Computed values

gas-phase dissociative ionization e⁻ + GaH3(py) → GaH3⁺ (as loosely held pieces) + pyridine + 2 e⁻, py: pyridine / PBE0-D3(BJ)//ωB97X-D3(BJ) (remark: not checked against measurements) / thermochemical threshold energy at 0 K 11.05 eV
bare Ru(0001) vs. a-Ta$_{2}$O$_{5}$ (4.7 OH/nm²), initial uptake of tricarbonyl(trimethylenemethane)ruthenium after the inhibitor acetylacetone (enol) (100 Pa; a layer with a one-molecule gap in each cell wherever it stays), at 10 Pa precursor / transition-state theory on optB88-vdW//r2SCAN+rVV10 (no better than guessing on published processes) (remark: r2SCAN+rVV10 missed its lab check on sticking probabilities; first steps on ideal surfaces, not a film's selectivity; one patch of a glass that a learned potential made; the limits are for a further step that takes 1 s or no time; the slab has a lower form; this approach missed its lab check on selectivity; uptake on Ru(0001) is rough) / lower limit of log10 of the uptake rate on Ru(0001) over that on Ta2O5 (150 °C) 7.0 / upper limit of log10 of the uptake rate on Ru(0001) over that on Ta2O5 (150 °C) 10.3
reaction H2* + F* → HF* + H* on Si/Ti-terminated C54-TiSi2(131) (axes a < b < c) / rev-vdW-DF2 (remark: not checked against measurements) / reaction energy (each species adsorbed separately) 1.34 eV
polar orthorhombic (Pca21) HfO2 with Ba on 6.25% of the cation sites and Mo on 6.25% of the cation sites, stress-free, one quasi-random Hf28Ba2Mo2O64 cell / LDA (remark: not checked against measurements; uncertain, as one strain is very soft) / Hill bulk modulus 204 GPa / Hill shear modulus 96 GPa